formula & space group & case & method & result \\
\hline
SrCu₂Ga & R-3m, no. 166 & wavelength: 633, thickness: 10 & GGA-PBEsol & minimum ħω_p over polarizations 2.99 eV; width of the transparency window above the lowest plasmon 0.00 eV; R at 633 nm 65 %; plasmonic quality factor −ε1/ε2 at 633 nm 1.13; lightness L* 81; a* (+ red, − green) -3 \\
TiNb₂MoN₄ & R3m, no. 160 & - & r²SCAN & total magnetic moment per atom 0.00 μB/atom \\
barium bromide & Pbcm, no. 57 & - & HSE06 & calculated E_gap 5.16 eV \\
CaMgBeSb₂ & P3m1, no. 156 & temperature: 300, grain: 50 & Boltzmann equation in PET-MAD, on a structure that the potential relaxed and DFT didn't & relative coherence contribution to the lattice thermal conductivity at room temperature (BTE, machine-learned potential) 3 %; four-phonon scattering fraction for heat-carrying phonons at room temperature (BTE, MLIP) 9 %; phonon MFP at 50% of cumulative κL at room temperature from the Boltzmann transport equation with an MLIP 38.2 nm; κl,avg (grain size 50 nm, 300 K, MLIP-BTE) 1.77 W/m·K \\
ordered Mg₀.₂₅Hg₀.₇₅ & Pm-3m, no. 221 & - & linear response in PBEsol & electron-phonon coupling strength 0.90 \\
BaPb₄Se₅ & I4/mmm, no. 139 & - & r2SCAN+rVV10 & total magnetic moment per atom 0.00 μB/atom \\
BaHfTeSe₂ & Pnma, no. 62 & - & r2SCAN+rVV10 & density ρ 6.75 g cm⁻³; signed distance to the hull of all other phases (positive above) 68 meV/atom; E_coh 5.08 eV per atom \\
YOBr3 & Cmc21 & - & r2SCAN+rVV10 & calculated Kane energy at the minimum direct band gap 0.00 eV \\